## orthorhombic Rh5Sc2Si (Pbam, no. 55)
r²SCAN results
ΔE_f: -0.9 eV/atom

## SbO(PO4) (C2/c)
r²SCAN results
crystallographic density D_x: 4.43 g/cc
energy relative to the most stable decomposition products: -105 meV atom⁻¹
cohesive energy: 4.82 eV/atom

## monoclinic Fe6Ge5(20-1) (C2/m, no. 12)
r²SCAN results
surface energy σ: 1.2 J/m²

## orthorhombic BiGaO4 (Cmmm, no. 65)
r²SCAN results
formation energy E_f of the most favorable swap defect between two different elements: 0.69 eV